DFT results

AgBa4Hf4Nb4O24Rb3 in P-43m by DFT (r2SCAN) -> shear modulus G 109 GPa, modulus of elasticity 271 GPa
Ru4Si3Zn in R-3m by DFT (r2SCAN) -> shear modulus G 119 GPa, modulus of elasticity 310 GPa
BiSnTe in Imm2 by DFT (r2SCAN) -> shear modulus G 18 GPa, modulus of elasticity 45 GPa
CdZnInSbTe2 in Cc by r2SCAN+rVV10 -> shear modulus G 19 GPa, modulus of elasticity 50 GPa
AgAuHg in Ama2 by r2SCAN+rVV10 -> shear modulus G 19 GPa, modulus of elasticity 53 GPa
Mg2O6SbTl in R3 by r2SCAN+rVV10 -> shear modulus G 72 GPa, modulus of elasticity 187 GPa
RuSb2Te in P2_1/c by DFT (r2SCAN) -> shear modulus G 64 GPa, modulus of elasticity 158 GPa
C3Ti5Zr in C2/m by DFT (r2SCAN) -> shear modulus G 106 GPa, modulus of elasticity 267 GPa
Al2BaGe2Sr2 in Immm by DFT (r2SCAN) -> shear modulus G 32 GPa, modulus of elasticity 77 GPa
B4ReTc in Pmmn by DFT (r2SCAN) -> shear modulus G 277 GPa, modulus of elasticity 653 GPa
Co3Ge5Hf5Li3Ni2 in C2 by r2SCAN+rVV10 -> shear modulus G 93 GPa, modulus of elasticity 232 GPa
Al2N4SiZn in I-42m by DFT (r2SCAN) -> shear modulus G 130 GPa, modulus of elasticity 325 GPa
CrInTe2 in P-3m1 by DFT (r2SCAN) -> shear modulus G 19 GPa, modulus of elasticity 50 GPa
HfSi in Cmcm by DFT (r2SCAN) -> shear modulus G 102 GPa, modulus of elasticity 254 GPa
MgNi2O4 in P2/m by r2SCAN+U -> shear modulus G 92 GPa, modulus of elasticity 229 GPa
ordered Sn0.5Ge0.5Te in P6_3mc by r2SCAN+rVV10 -> shear modulus G 18 GPa, modulus of elasticity 45 GPa
CaIn2Te3 in P-3m1 by r2SCAN+rVV10 -> shear modulus G 15 GPa, modulus of elasticity 39 GPa
Al2P4Sr3 in C2/c by r2SCAN+rVV10 -> shear modulus G 34 GPa, modulus of elasticity 86 GPa
HfO8SrV2 in P2_1/c by r2SCAN+U -> shear modulus G 55 GPa, modulus of elasticity 144 GPa
Hf3TlC2 in P63/mmc by DFT (PBEsol) -> shear modulus G 110 GPa, modulus of elasticity 268 GPa
O8Pd6Th in Fm-3m by DFT (r2SCAN) -> shear modulus G 33 GPa, modulus of elasticity 93 GPa
Al20Li4O31 in R3 by DFT (r2SCAN) -> shear modulus G 128 GPa, modulus of elasticity 318 GPa
Ca3Mn2P4 in C2/m by DFT (r2SCAN) -> shear modulus G 40 GPa, modulus of elasticity 99 GPa
TiRu2O6 in P21212 by DFT (r2SCAN) -> shear modulus G 102 GPa, modulus of elasticity 267 GPa